Q: What does DFT (PBEsol) give for PtLaGeSi₂ in P4/nmm, no. 129?
A: The calculated band gap is 0.0 eV.

Task: estimate the DFT (PBE) result for PtBe in Cmcm.
Answer: calculated band gap 0.0 eV